- interstitial H near the interface of Si0.75Ge0.25 on Si(001) with the Si0.75Ge0.25 coherently strained, 8.3 Å into the Si0.75Ge0.25 from interface 1, bonded to 2 Si at charge +1, bonded to 1 Si at charge -1: DFT-HSE06 (remark: one site in one model; a metastable level; this method missed its lab check; includes rebonding) vertical level above valence band of Si0.75Ge0.25 (charge -1 to 0) 0.03 eV, relaxation energy after the vertical transition (charge -1 to 0) 0.19 eV, mass-weighted displacement ΔQ between the charge states (0/-1) 5.6 amu^½ Å
- amorphous SiO2 with 4.1 OH per nm², methoxo(methyl)bis(methylcyclopentadienyl)hafnium adsorbed on a full inhibitor layer of (dimethylamino)trimethylsilane (bound by SiMe3(NMe2) + H* → SiC3H9* + C2H7N; 2.8 per nm²), 1.45 nm² cell, gas at 10 Pa: transition-state theory on rev-vdW-DF2//r2SCAN+rVV10 (remark: not checked against measurements; one patch of a glass that a learned potential made; the slab has a lower form; with estimated vibrations) log10 of the equilibrium fractional coverage by the intact molecule, ignoring reactions (250 °C) -9.8
- isolated cobalt atom adsorbed on the graphene basal plane: DFT-PBEsol (remark: the same calculation in r2SCAN+rVV10 missed its lab check on barriers; the search for paths was incomplete; a saddle lies slightly off the traced path; functionals disagree on its spin) hopping diffusion barrier in the easiest direction 0.648 eV
- atomic N on the Al-terminated θ-CuAl2(001) surface, 1.4 N atoms/nm², most stable site: rev-vdW-DF2 largest displacement of a host atom 0.67 Å, strain energy of the host lattice 0.25 eV
- amorphous InGaZnO_x (In/Ga/Zn molar ratio 2/1/1), O atom (bonded to 2 In and 2 Zn; 3.06 Å from the defect) at an O vacancy (charge 0; the missing O was bonded to 1 In, 1 Ga and 1 Zn; nearest metals Ga at 1.5 Å, In at 1.7 Å, Zn at 2.0 Å, Ga at 3.1 Å and Zn at 3.5 Å): DFT-r2SCAN (remark: such values missed their lab check; a learned potential made the glass) quadrupole coupling C_Q of ¹⁷O -1.67 MHz, field-gradient asymmetry η 0.84
- gaseous ZrMeF, name: fluoro(methyl)zirconium: ωB97M-V//ωB97X-D3(BJ) (remark: not checked against measurements; a ground state's spin is unsure) vertical ionization energy 6.75 eV, adiabatic ionization energy 6.58 eV, vertical electron affinity 0.81 eV, adiabatic electron affinity 0.89 eV
- (110) face of bare molybdenum, ordered monolayer of the phosphonic acid C10H6F17O3P (R-PO(OH)2 → RPO3* + H2, R = 1H,1H,2H,2H-perfluorodecyl), 2.38 molecules per nm², 1 per cell: rev-vdW-DF2 (remark: this kind of calculation missed its lab check; such changes were mostly too negative) change in work function on coating -0.50 eV
- Pca2₁ ZrO2 with 6.25% Sc on cation sites, compensated by vacancies on 1.56% of O sites, (001) film at +3% biaxial strain, one quasi-random Zr30Sc2O63 cell, lowest unconstrained path found for polarization reversal in 32 formula units: DFT (LDA) (remark: not checked against measurements; the path passes a structure below both polar states; its saddle is one of uniform reversal) switching barrier 11.2 meV per formula unit